DFT-r2SCAN predicts that Zn<sub>2</sub>SiO<sub>4</sub>-II has an average electron effective mass of 0.35 m_0.